First-principles data

cubic Ca2AuSb (space group Fm-3m, No. 225) | PET-OMAD-S (machine-learned potential) | longitudinal sound speed in the polycrystalline material 3.571 km/s | transverse elastic wave velocity in the polycrystal 2.024 km/s | Debye temperature Θ_D from the average sound velocity 228.6 K
monoclinic HfZr5Ga3O3 (space group Cm, No. 8) | PBEsol | longitudinal sound speed in the polycrystalline material 5.254 km/s | transverse elastic wave velocity in the polycrystal 2.537 km/s | Debye temperature Θ_D from the average sound velocity 340.7 K
In3P2As (space group Imm2) | r2SCAN | longitudinal sound speed in the polycrystalline material 4.644 km/s | transverse elastic wave velocity in the polycrystal 2.559 km/s | Debye temperature Θ_D from the average sound velocity 284.4 K
tetragonal ZrWFe2 (space group P4/mmm, No. 123) | PBEsol | longitudinal sound speed in the polycrystalline material 5.029 km/s | transverse elastic wave velocity in the polycrystal 2.230 km/s | Debye temperature Θ_D from the average sound velocity 308.9 K
orthorhombic ZnCd2Te3 (space group Cmc2_1, No. 36) | PBEsol | longitudinal sound speed in the polycrystalline material 3.358 km/s | transverse elastic wave velocity in the polycrystal 1.677 km/s | Debye temperature Θ_D from the average sound velocity 176.6 K
monoclinic ordered In0.2Al0.8Sb0.8P0.2 (space group Cm, No. 8) | HSE06 | longitudinal sound speed in the polycrystalline material 4.851 km/s | transverse elastic wave velocity in the polycrystal 2.759 km/s | Debye temperature Θ_D from the average sound velocity 299.8 K
cubic Sr6SnS8 (space group Fm-3m, No. 225) | PET-MAD-S 1.6 (machine-learned potential) | longitudinal sound speed in the polycrystalline material 5.056 km/s | transverse elastic wave velocity in the polycrystal 2.971 km/s | Debye temperature Θ_D from the average sound velocity 321.0 K
cubic TaNb6Zn (space group Pm-3, No. 200) | MACE-MPA-0 (machine-learned potential) | longitudinal sound speed in the polycrystalline material 4.926 km/s | transverse elastic wave velocity in the polycrystal 2.484 km/s | Debye temperature Θ_D from the average sound velocity 317.1 K
monoclinic Al2GaB2P5 (space group Cm, No. 8) | SevenNet-0 (machine-learned potential) | longitudinal sound speed in the polycrystalline material 6.947 km/s | transverse elastic wave velocity in the polycrystal 3.539 km/s | Debye temperature Θ_D from the average sound velocity 461.5 K
orthorhombic SrMgGaAl2 (space group Imm2, No. 44) | PBEsol | longitudinal sound speed in the polycrystalline material 5.513 km/s | transverse elastic wave velocity in the polycrystal 3.401 km/s | Debye temperature Θ_D from the average sound velocity 396.5 K
cubic ScPdAg4 (space group F-43m, No. 216) | MACE-MPA-0 (machine-learned potential) | longitudinal sound speed in the polycrystalline material 3.560 km/s | transverse elastic wave velocity in the polycrystal 1.143 km/s | Debye temperature Θ_D from the average sound velocity 145.8 K
orthorhombic Sc3AlO (space group Pmmm, No. 47) | PBEsol | longitudinal sound speed in the polycrystalline material 6.868 km/s | transverse elastic wave velocity in the polycrystal 3.830 km/s | Debye temperature Θ_D from the average sound velocity 496.6 K
tetragonal Mn2InGe (space group I4mm, No. 107) | PBEsol | longitudinal sound speed in the polycrystalline material 5.500 km/s | transverse elastic wave velocity in the polycrystal 3.112 km/s | Debye temperature Θ_D from the average sound velocity 421.3 K
monoclinic ordered Cs1.5K0.5AuAs0.5P0.5 (space group Pm, No. 6) | PBEsol | longitudinal sound speed in the polycrystalline material 2.193 km/s | transverse elastic wave velocity in the polycrystal 1.086 km/s | Debye temperature Θ_D from the average sound velocity 113.2 K
cubic LiTiCu4 (space group F-43m, No. 216) | PET-OMAD-S (machine-learned potential) | longitudinal sound speed in the polycrystalline material 5.403 km/s | transverse elastic wave velocity in the polycrystal 2.908 km/s | Debye temperature Θ_D from the average sound velocity 412.9 K
cubic NaCdIrH6 (space group F-43m, No. 216) | MACE-MPA-0 (machine-learned potential) | longitudinal sound speed in the polycrystalline material 3.975 km/s | transverse elastic wave velocity in the polycrystal 2.115 km/s | Debye temperature Θ_D from the average sound velocity 331.7 K
Mo6GaSi (space group Pm-3) | PET-MAD-S 1.6 (machine-learned potential) | longitudinal sound speed in the polycrystalline material 6.198 km/s | transverse elastic wave velocity in the polycrystal 3.609 km/s | Debye temperature Θ_D from the average sound velocity 484.5 K
monoclinic W6Al2GaC3 (space group Cm, No. 8) | PBEsol | longitudinal sound speed in the polycrystalline material 5.241 km/s | transverse elastic wave velocity in the polycrystal 2.708 km/s | Debye temperature Θ_D from the average sound velocity 384.8 K
TaMn4Rh (space group F-43m) | PBEsol | longitudinal sound speed in the polycrystalline material 6.275 km/s | transverse elastic wave velocity in the polycrystal 3.263 km/s | Debye temperature Θ_D from the average sound velocity 474.5 K
cubic Ag7Cu (space group Fm-3m, No. 225) | MACE-MPA-0 (machine-learned potential) | longitudinal sound speed in the polycrystalline material 3.557 km/s | transverse elastic wave velocity in the polycrystal 1.688 km/s | Debye temperature Θ_D from the average sound velocity 218.3 K
cubic ZrSn6 (space group Fm-3m, No. 225) | MACE-MPA-0 (machine-learned potential) | longitudinal sound speed in the polycrystalline material 3.283 km/s | transverse elastic wave velocity in the polycrystal 1.130 km/s | Debye temperature Θ_D from the average sound velocity 127.1 K
SrNiRuSiGe (space group C2221) | PBEsol | longitudinal sound speed in the polycrystalline material 5.155 km/s | transverse elastic wave velocity in the polycrystal 3.083 km/s | Debye temperature Θ_D from the average sound velocity 392.0 K
half-Heusler TiIrAs (space group F-43m, No. 216) | PET-OMAD-S+D3(BJ) (machine-learned potential) | longitudinal sound speed in the polycrystalline material 5.168 km/s | transverse elastic wave velocity in the polycrystal 2.175 km/s | Debye temperature Θ_D from the average sound velocity 287.7 K
cubic Ti6PdPb (space group Pm-3, No. 200) | PBEsol | longitudinal sound speed in the polycrystalline material 5.360 km/s | transverse elastic wave velocity in the polycrystal 2.883 km/s | Debye temperature Θ_D from the average sound velocity 375.6 K